Simulation summary

zinc blende Al0.75Sc0.25N with Ca on 8.33% of the cation sites and Zr on 8.33% of the cation sites, stress-free, one quasi-random Al28Sc12Zr4Ca4N48 cell
functional: r2SCAN
remark: not checked against measurements
lattice constant a: 4.618 Å

planar-constrained hexagonal h-AlN doped with Hf on 6.25% of cation sites and charge-balanced by 2.08% cation vacancies, ε$_{xx}$ = ε$_{yy}$ = +3% referred to the wurtzite phase's (0001) plane, one SQS realization, Al$_{44}$Hf$_{3}$N$_{48}$
functional: r2SCAN
remark: not checked against measurements
lattice constant a: 3.236 Å
lattice constant c: 4.333 Å

layered hexagonal (held flat) ZnS with Mg on 33.3% of the cation sites, stress-free, one quasi-random Zn32Mg16S48 cell
functional: LDA
remark: not checked against measurements
lattice constant a: 4.021 Å
lattice constant c: 5.441 Å

perovskite BaTiO3 with 1 Pb for Ba in 8 formula units, stress-free, space group R3m, pseudocubic axes a ≤ b ≤ c
functional: LDA
remark: not checked against measurements
lattice constant a: 3.942 Å
lattice constant b: 3.942 Å
lattice constant c: 3.942 Å
volume per formula unit: 61.27 Å³
mean bond angle at the anions that join octahedra: 173.7 degrees
largest deviation of a cell angle from 90°: 0.1 degrees